DFT results

At the r2SCAN+rVV10, from the Fermi surface level, CsPd2Bi4 (space group P4/mmm) shows an average plasma frequency ω_p of 4.26 eV. According to r2SCAN, from the Fermi surface, Th2Cu (space group I4/mcm, tetragonal) has an average plasma frequency ω_p of 4.22 eV. At the r2SCAN+rVV10, from the Fermi surface level, K2PtH5 (space group P4/mmm, tetragonal) shows an average plasma frequency ω_p of 3.51 eV. At the r2SCAN+rVV10, from the Fermi surface level, CoCu2AgAu7O2 (space group P3m1, trigonal) shows an average plasma frequency ω_p of 6.39 eV. At the r2SCAN, from the Fermi surface level, NaIr3O9 (space group P-3m1, trigonal) shows an average plasma frequency ω_p of 2.40 eV. According to r2SCAN, from the Fermi surface, La4PaCoRu (space group Cc, monoclinic) has an average plasma frequency ω_p of 1.81 eV. At the r2SCAN+rVV10, from the Fermi surface level, RbW4S8 (space group P-1, triclinic) shows an average plasma frequency ω_p of 1.58 eV. At the r2SCAN+rVV10, from the Fermi surface level, NiTe (space group R-3m, rhombohedral) shows an average plasma frequency ω_p of 4.89 eV. At the r2SCAN+rVV10, from the Fermi surface level, RbCu4S3 (space group Cmcm) shows an average plasma frequency ω_p of 2.16 eV. At the r2SCAN+rVV10, from the Fermi surface level, LaCu4PO (space group P-3m1, trigonal) shows an average plasma frequency ω_p of 3.15 eV. At the PBE, from the Fermi surface level, ZrMoP (space group P-62m, hexagonal) shows an average plasma frequency ω_p of 2.18 eV. At the r2SCAN+rVV10, from the Fermi surface level, Pb4Ta2TeSe3 (space group R3m, rhombohedral) shows an average plasma frequency ω_p of 4.38 eV. At the r2SCAN+rVV10, from the Fermi surface level, HfTa2Te2 (space group I4mm) shows an average plasma frequency ω_p of 2.72 eV. At the r2SCAN, from the Fermi surface level, L12 LaPd3 (space group Pm-3m) shows an average plasma frequency ω_p of 4.64 eV. According to r2SCAN, from the Fermi surface, ZrCl (space group R-3m, rhombohedral) has an average plasma frequency ω_p of 1.15 eV. At the r2SCAN, from the Fermi surface level, Ba4Pd3Si5 (space group P-6m2, hexagonal) shows an average plasma frequency ω_p of 2.13 eV. According to r2SCAN, from the Fermi surface, MoAl5 (space group R-3c, rhombohedral) has an average plasma frequency ω_p of 3.92 eV. At the r2SCAN, from the Fermi surface level, Mn5Si3-type Zr5Si3 (space group P63/mcm) shows an average plasma frequency ω_p of 2.78 eV. At the r2SCAN+rVV10, from the Fermi surface level, LuRh3B2 (space group P6/mmm) shows an average plasma frequency ω_p of 4.92 eV. At the r2SCAN, from the Fermi surface level, Sr2Pd3P3 (space group Immm) shows an average plasma frequency ω_p of 3.09 eV. According to r2SCAN+rVV10, from the Fermi surface, Y2Re2I (space group R-3m) has an average plasma frequency ω_p of 2.29 eV. At the r2SCAN, from the Fermi surface level, ZrNbRh6 (space group P6_3/mmc, hexagonal) shows an average plasma frequency ω_p of 4.76 eV. At the r2SCAN, from the Fermi surface level, Nb2Pt (space group Cmmm) shows an average plasma frequency ω_p of 3.29 eV. According to r2SCAN, from the Fermi surface, SrHf3S6 (space group C2/m, monoclinic) has an average plasma frequency ω_p of 3.53 eV. At the r2SCAN, from the Fermi surface level, Mn3NiH (space group P-4m2, tetragonal) shows an average plasma frequency ω_p of 3.24 eV. At the r2SCAN, from the Fermi surface level, LuIrSi (space group Pnma) shows an average plasma frequency ω_p of 2.48 eV. At the r2SCAN, from the Fermi surface level, ZrFeSi (space group Pnma, orthorhombic) shows an average plasma frequency ω_p of 1.57 eV. At the PBE, from the Fermi surface level, NiAs-type ZrTe (space group P63/mmc) shows an average plasma frequency ω_p of 2.66 eV. According to r2SCAN, from the Fermi surface, Nb4N5 (space group I4/m) has an average plasma frequency ω_p of 5.07 eV. At the r2SCAN+rVV10, from the Fermi surface level, CaC2-type LuC2 (space group I4/mmm, tetragonal) shows an average plasma frequency ω_p of 7.40 eV. At the r2SCAN+rVV10, from the Fermi surface level, RbGa7 (space group R-3m) shows an average plasma frequency ω_p of 2.48 eV. According to r2SCAN, from the Fermi surface, Ca5Sn3 (space group I4/mcm, tetragonal) has an average plasma frequency ω_p of 0.93 eV.